Simulation summary

(110) tetragonal HfZr<sub>2</sub>Ag surface (space group P4/mmm, no. 123), 4.4 Å film
functional: r2SCAN
density of states within about 0.2 eV of the Fermi energy: 1.112 states/eV per atom

trigonal ordered PtSe<sub>1.6</sub>Te<sub>0.4</sub> (space group P3m1, no. 156), neutral vacancy on the Pt sublattice (VPt) (site 1 of 5), 45-atom cell
functional: rev-vdW-DF2
density of states within about 0.4 eV of the Fermi energy: 0.336 states/eV per atom

orthorhombic Ga<sub>2</sub>AlN<sub>2</sub>P (space group Imm2, no. 44)
functional: HSE06
lattice constant a: 3.388 Å
cell parameter along the b axis: 10.13 Å
unit-cell parameter c: 4.789 Å
calculated density: 4.554 g/cm^3
mean nearest-neighbour distance: 1.988 Å
shortest nearest-neighbor distance: 1.907 Å

tetragonal TaPd<sub>5</sub>Al (space group P4/mmm, no. 123), neutral vacancy on the Ta sublattice (VTa), 28-atom cell
functional: r2SCAN
average outward displacement of the defect's nearest neighbors: -0.002 Å
maximum displacement of a host atom from its unrelaxed position: 0.050 Å

tetragonal Ba<sub>2</sub>MgGe<sub>2</sub>O<sub>7</sub> (space group P-42<sub>1</sub>m, no. 113)
functional: HSE06
calculated E<sub>g</sub>: 5.5 eV

BaAgCuSb<sub>2</sub>, thin (100)-oriented layer, about 7 Å thick (on the ordered crystal's own axes), with Li for the outermost Cu
functional: HISS
work function: 4.1 eV

triclinic Pb<sub>3</sub>Se<sub>2</sub>Br<sub>2</sub> (space group P-1, no. 2)
functional: r2SCAN
electron effective mass: 0.28 mₑ

monoclinic ordered Si<sub>0.5</sub>Ge<sub>0.4</sub>Sn<sub>0.1</sub> (space group C2, no. 5), neutral vacancy on the Sn sublattice (VSn), 40-atom cell
functional: r2SCAN
average outward displacement of the defect's nearest neighbors: -0.270 Å
maximum displacement of a host atom from its unrelaxed position: 0.449 Å